formula & symmetry & theory & theoretical band gap [eV] \\
\hline
AsSeTe & C2/m, No. 12 & HSE06 & 0.44 \\